Calculated properties

DFT (r2SCAN) run on Hf2(CN2)N2 (space group Immm) finished: formation energy = -1.3 eV per atom
DFT (r2SCAN) run on Ba6Zn6Ge6O23(O2) (space group P1) finished: formation energy = -2.2 eV per atom
DFT (r2SCAN) run on K3GaCrN4 (space group Pnna) finished: formation energy = -0.4 eV per atom
DFT (r2SCAN) run on Lu15IrO24 (space group C2) finished: formation energy = -3.6 eV per atom
DFT (r2SCAN) run on CsZn4(BO3)3 (space group P2/c) finished: formation energy = -2.1 eV per atom
r2SCAN+rVV10 run on Bi8W7Se12S14 (space group P3) finished: formation energy = -0.7 eV per atom
DFT (r2SCAN) run on La2CuCoO6 (space group P21/c) finished: formation energy = -2.4 eV per atom
r2SCANh run on PdCd15Ge8Si8P32 (space group I-4) finished: formation energy = -0.2 eV per atom
DFT (r2SCAN) run on BaSrNdAlSe5 (space group Fmmm) finished: formation energy = -2.0 eV per atom
DFT (r2SCAN) run on Ti4Ta2Sn3C4 (space group P63/mmc) finished: formation energy = -0.7 eV per atom
DFT (r2SCAN) run on Y2IrGe2 (space group C2/m) finished: formation energy = -1.0 eV per atom
DFT (r2SCAN) run on Ba3Ca2Si2N6 (space group C2/c) finished: formation energy = -1.2 eV per atom
DFT (r2SCAN) run on HfMoO4 (space group I41md) finished: formation energy = -2.9 eV per atom
hybrid DFT (HSE06) run on Li3I2Br (space group Cmc21) finished: formation energy = -1.5 eV per atom
DFT (r2SCAN) run on Tl31Cu(P2O7)8 (space group P3) finished: formation energy = -1.8 eV per atom
r2SCAN+rVV10 run on Ba2SiH4 (space group Imm2) finished: formation energy = -0.5 eV per atom
DFT (PBEsol) run on Pt2PbSb (space group Pmmn) finished: formation energy = -0.3 eV per atom
DFT (r2SCAN) run on BaSc6Se9 (space group P-62m) finished: formation energy = -2.0 eV per atom
DFT (r2SCAN) run on RaSi5PN9 (space group Cm) finished: formation energy = -1.2 eV per atom
r2SCAN+rVV10 run on AgAl3 (space group Pm-3m) finished: formation energy = 0.1 eV per atom
DFT (r2SCAN) run on Hf3Ta2Ge2As2 (space group Pnma) finished: formation energy = -0.7 eV per atom
B3LYP run on Sr13LuCu27PdO28 (space group P1) finished: formation energy = -1.6 eV per atom
DFT (r2SCAN) run on tetragonal scheelite bismuth vanadate finished: formation energy = -2.1 eV per atom
r2SCAN+rVV10 run on TaW2Si6 (space group C222) finished: formation energy = -0.3 eV per atom
r2SCAN+rVV10 run on radium nitrate (space group P21/m) finished: formation energy = -1.2 eV per atom
DFT (PBEsol) run on Sc4Ge2C (space group I4/mmm) finished: formation energy = -0.8 eV per atom
r2SCAN+rVV10 run on BaMg2Ga2N4 (space group P4/m) finished: formation energy = -0.9 eV per atom
DFT (r2SCAN) run on Ni3Cu3Ge2Si (space group P-62m) finished: formation energy = -0.1 eV per atom
DFT (r2SCAN) run on Ni3Ga3Ge2 (space group R3m) finished: formation energy = -0.3 eV per atom
r2SCAN+rVV10 run on Cs2HgTe (space group Fm-3m) finished: formation energy = -0.9 eV per atom
DFT (r2SCAN) run on Ta2W2As (space group Imm2) finished: formation energy = -0.2 eV per atom
DFT (r2SCAN) run on Pt5Cd2AlSi7 (space group P3m1) finished: formation energy = -0.5 eV per atom